Crystal  Symmetry  Method  Net moment [μB/atom]
TlU2O6  Imma  r2SCAN+U  0.00